compound; system; method; remark; theoretical tensile strength change compared with the solute-free boundary [%]
fcc Cu Σ5(210)[001] STGB (Bi on a host site at the boundary); one Bi atom per 0.14 nm² of boundary, pulled along its normal at 0 K with the lateral lattice held, 30-site bicrystal 3.6 Å across at its narrowest with boundaries 12 Å apart; DFT (r2SCAN); not checked against measurements; -44.7